DFT results

Nb4WSe10 (R3m, no. 160) (biaxial ε_∥ = -3%, (0001) plane) was studied in rVV10, where its DOS within ~0.4 eV of E_F equals 0.625 states/eV per atom, its energy difference ΔE with respect to the unstrained lattice equals 23.57 meV per atom and its mean biaxial stress (tension positive) equals -5.877 GPa.
C4F6 (R-3m, no. 166) (at a pressure of 6 GPa) was studied in TASK (remark: doubtful), where its CBM effective mass equals 4.20 mₑ.
Sc5Sb (Cmmm, no. 65) was studied in mBEEF, where its theoretical energy band gap equals 0.00 eV.
Within DFT-r2SCAN, TaAg (Pm-3m, no. 221) is found to have a power reflection coefficient at 589 nm of 53.20 %, a real refractive index (589 nm) of 2.622, an optical extinction coefficient at a wavelength of 589 nm of 3.048, a real refractive index (193 nm) of 2.324 and an optical extinction coefficient at a wavelength of 193 nm of 2.240.
Within r²SCAN+D4, C6N6O3 (P21, no. 4) (at a pressure of 4 GPa) is found to have a volume of 10.7 Å3/atom.
PtTeO (P4/nmm, no. 129) (cell parameters taken from NiTeO) was studied in DFT-HSE06, where its DOS within ~0.4 eV of E_F equals 0.290 states/eV per atom.
NaB6C (Amm2, no. 38) was studied in WC, where its theoretical energy band gap equals 1.55 eV.
Within PET-OMat-S (machine-learned potential), Mn5Zn (Cmmm, no. 65) (cell parameters taken from Mn5Al) is found to have a Hill-averaged shear modulus G_H of 54.59 GPa, a Young's modulus E in the Hill approximation of 140.1 GPa, an isotropic Poisson ratio (VRH) of 0.284, a v_L (polycrystal) of 4.680 km s⁻¹, an isotropic aggregate V_S of 2.572 km s⁻¹ and an elastic-constant Debye temperature T_D of 379.2 K.
C14H24N2NiO15P4 (C2/c, no. 15) was studied in r²SCAN+rVV10, where its minimum first-shell distance around N equals 1.332 Å and its maximum first-shell bond length around nitrogen equals 1.348 Å.
Within HSEsol, RuPtAgAl (F-43m, no. 216) (remark: doubtful) is found to have a volume of 14.9 Å3/atom.
Within DFT-PBEsol, Sr3MnN3 (P63/m, no. 176) (+1% biaxial (0001) strain at constant perpendicular cell length) is found to have a DOS within ~0.4 eV of E_F of 0.463 states/eV per atom, a largest local magnetic moment (spin contribution) of 0.991 μB, an energy difference ΔE with respect to the unstrained lattice of 1.315 meV per atom and a mean biaxial stress (tension positive) of 1.123 GPa.
MgGeAs2 (I-42d, no. 122) was studied in DFT-PBEsol, where its CBM effective mass equals 0.07 mₑ.